r2SCAN gives the (111) surface of BaSrAuGe2Si (space group Fmmm) (ending in AuGe over BaSr) an average surface stress (f_xx + f_yy)/2 (positive in tension) of 0.3 N/m.
RPA+ on HSE06's orbitals predicts that H vacancy hopping in KH (rock-salt, q = +1) has an E_mig for a single NN jump of 4.00 Å of 0.46 eV.
HSE06 predicts that antisite Cd on the K sublattice in rhombohedral K₂Cd(SeO₃)₂ (space group R3̄m) has a (0/+) charge transition level above the VBM of 3.20 eV, a (0/+) charge transition level below the CBM of 2.27 eV, a (-/0) charge transition level above the VBM of 3.55 eV, a (-/0) charge transition level below the CBM of 1.92 eV, a (3-/-) charge transition level above the VBM of 5.04 eV and a (3-/-) charge transition level below the CBM of 0.43 eV.
HSE06 gives Cl in an interstitial position next to Te at a substitutional site in c-Si an E_bind for Te_{Si}⁰ + Clᵢ⁺ ⇌ (Te_{Si}-Clᵢ)⁺ (energy cost of separating the pair) of 1.17 eV.
DD-RSH-CAM gives S incorporated on the O sublattice in orthorhombic BaMgTe₂O₇ (space group Ama2) (8c (0.01, 0.14, 0.69)) a (0/2+) charge transition level above the VBM of 2.48 eV and a (0/2+) charge transition level below the CBM of 2.83 eV.
HSE06 predicts that Y incorporated on the Ca sublattice in triclinic Ca₄P₆O₁₉ (space group P1̄) (Wyckoff site 2i, x = 0.1, y = 0.65, z = 0.33) has a (-/+) charge transition level above the VBM of 4.51 eV and a (-/+) charge transition level below the CBM of 2.92 eV.
r2SCAN+U predicts that orthorhombic CoSO₄(110) (space group Cmcm) (top layer a half layer of Co, then O) has an outward relaxation of surface Co atoms relative to the slab center of -0.97 Å.
r2SCAN+rVV10 with HSE06 band edges predicts that Mg incorporated on the La sublattice in orthorhombic BaLaAuSeS₂ (space group Cmcm) has a number of unpaired spins in charge state +1 of 0.00, a number of unpaired spins in charge state 0 of 1 and a number of unpaired spins in charge state -1 of 0.00.